Simulation summary

At the optB88-vdW//rev-vdW-DF2 level, (CH3)3CNH2(ads) → CH3C(CH2)(CH3)NH2(ads) + H(ads) on Mo(110) at a C6H6 precoverage of 1.7 nm⁻² (simulation cell of 1.75 nm² in the surface plane) (remark: the same calculation in rev-vdW-DF2 missed its lab check on clean surfaces' barriers) shows an activation barrier from the adsorbed reactant of 0.70 eV.

At the optB88-vdW//rev-vdW-DF2 level, the reaction cyclo[C(CH3)(Si)CHCHCHCH]* → (MeCp)* + Si* on Si-terminated ZrSi2(021) (axes c < a < b) (remark: the same calculation in rev-vdW-DF2 missed its lab check) shows an activation barrier from the adsorbed reactant of 0.28 eV.

According to RPBE//rev-vdW-DF2, the reaction Al(C2H5)3* → Al(C2H5)2* + C2H5* on Al/Sc-terminated Al3Sc(111) precovered with 2.5 (MeCp) per nm² (simulation cell of 2.03 nm² in the surface plane) (remark: the surface itself rearranges; the layer rearranges into a higher form than its reference, and a lower one may exist; may include a further rebuilding of the surface; the reactant is unbound in this method, so this means little) has an activation barrier from the adsorbed reactant of 2.14 eV.

According to optB88-vdW//rev-vdW-DF2, SiH3Cl* → SiH3* + Cl* over Si-terminated tetragonal MoSi2(112) in the presence of 9.7 CO per nm² (simulation cell of 1.24 nm² in the surface plane) (remark: the same calculation in rev-vdW-DF2 missed its lab check on clean surfaces' barriers; the surface itself rearranges; the layer rearranges into a lower form than its reference; an adsorbed state may be short-lived; the layer has a lower arrangement that the search missed; counts from the reactant's rearranged layer; the top may be too high, as its layer is in a higher form than the reactant's; may include a further rebuilding of the surface; only an estimate, as no saddle converged) has an activation barrier from the adsorbed reactant of 2.06 eV.

At the r2SCAN+rVV10//rev-vdW-DF2 level, the reaction CoO(iPr-amd)* → Co(iPr-amd)* + O* on Co(0001) (iPr-amd: N,N'-diisopropylacetamidinate) (remark: the same calculation in rev-vdW-DF2 missed its lab check; the barrier may be far too high, as the path may not begin at the reactant's lowest pose) shows an activation barrier from the adsorbed reactant of 0.79 eV.

According to RPBE//rev-vdW-DF2, N2* → 2 N* on Pt(111) (remark: the reactant is unbound in this method, so this means little) has an activation barrier from the adsorbed reactant of 3.49 eV.

At the r2SCAN+rVV10//rev-vdW-DF2 level, the reaction AlH(CH3)2* → AlH(CH3)* + CH3* on Al-terminated RuAl(100) precovered with 1.9 dmbd per nm² (1.61 nm² cell, dmbd: 2,3-dimethylbutadiene) (remark: the same calculation in rev-vdW-DF2 missed its lab check on clean surfaces' barriers) shows an activation barrier from the adsorbed reactant of 0.88 eV and an energy of the transition state relative to the gas-phase reactant of -1.14 eV.

At the optB88-vdW//rev-vdW-DF2 level, the reaction Rh(EtCp)(cod)* → Rh(cyclo[CH2CH2CHCHCH2CHCHCH])(EtCp)* + H* on Rh(211) precovered with 7.9 NH per nm² (1.78 nm² cell, cod: 1,5-cyclooctadiene) (remark: the same calculation in rev-vdW-DF2 missed its lab check on clean surfaces' barriers) shows an activation barrier from the adsorbed reactant of 1.09 eV.

At the RPBE//rev-vdW-DF2 level, the reaction dmap* → CH3N(CH3)CH2C(CH3)O* + H* on Ni/Si-terminated NiSi(111) precovered with 10.4 O per nm² (1.16 nm² cell, dmap: 1-dimethylamino-2-propoxide) (remark: the surface itself rearranges; the layer rearranges into a lower form than its reference; the layer has a lower arrangement that the search missed; counts from the reactant's rearranged layer; the search may have missed a lower arrangement of the layer; may include a further rebuilding of the surface) shows an activation barrier from the adsorbed reactant of 1.93 eV.

At the r2SCAN+rVV10//rev-vdW-DF2 level, the reaction SiF2I* → SiFI* + F* on Co/Si-terminated CoSi2(110) (remark: the same calculation in rev-vdW-DF2 missed its lab check) shows an activation barrier from the adsorbed reactant of 0.89 eV.

At the optB88-vdW//rev-vdW-DF2 level, AlH2(N(CH3)2)* → AlH(N(CH3)2)* + H* on Al-terminated Ni2Al3(10-11) (remark: the same calculation in rev-vdW-DF2 missed its lab check) shows an activation barrier from the adsorbed reactant of 0.55 eV and an energy of the transition state relative to the gas-phase reactant of -2.15 eV.

According to RPBE//rev-vdW-DF2, the reaction Al(N(CH3)2)2(hfac)* → Al(N(CH3)2)(hfac)* + N(CH3)2* on Al/Cu-terminated η2-CuAl(001) (axes b < c < a) (hfac: hexafluoroacetylacetonate) has an activation barrier from the adsorbed reactant of 0.51 eV and an energy of the transition state relative to the gas-phase reactant of -0.64 eV.